First-principles data

Crystal; Symmetry; Case; Functional; Bulk elastic modulus [GPa]
Ga3P2As; I-4m2; on the lattice of In3P2As; PBEsol; 21